KTaN2 (I-42d, no. 122), (110) slab, 6.1 Å film by SCAN+rVV10 -> ionisation energy 3.56 eV
ordered Mg0.25Cd0.75Te0.125S0.125Se0.75 (P1, no. 1) by HSE -> theoretical energy band gap 1.92 eV
Hf6Zr2CN7 (Pmmm, no. 47), N-site P (P_{N}) (site 5 of 5), 1 in 14 by GGA-PBEsol -> average DOS within approximately ±0.4 eV of the Fermi level 0.286 states/eV per atom
cobalt(II) tellurite (Pnma, no. 62), (001) slab, 5.3 Å film by HSE (remark: not the ground state) -> total magnetic moment per atom 0.60 μB/atom
BaZnGe (P63/mmc), (11-20) surface, 4.4 Å film by HSE -> theoretical energy band gap 0.84 eV
Mg2Pb3S3Se2 (R3m, no. 160), (11-20) slab, 4.0 Å film by AM05 (remark: doubtful: it includes the strain energy of another functional's geometry) -> specific surface energy 0.27 J/m^2
WMo8 (I4/mmm) by optB88-vdW -> average DOS within approximately ±0.4 eV of the Fermi level 0.658 states/eV per atom
Zr10Ga2CdIn3 (Fmm2, no. 42) by r²SCAN -> formation energy -0.40 eV per atom
Sc4TeSe (P21/m), Zr substituting for Sc (11-fold site), 1 in 16 by GGA-PBEsol -> average DOS within approximately ±0.4 eV of the Fermi level 0.959 states/eV per atom
Hf2MoPd (P4/mmm, no. 123) by HSE -> theoretical energy band gap 0.00 eV
Al2PBi (I-42d, no. 122) by r²SCAN (remark: doubtful) -> average electron effective mass 0.32 m0
Au5Zn4Ge (P4/mmm), (101) surface, 6.3 Å film by HSE12s -> theoretical energy band gap 0.00 eV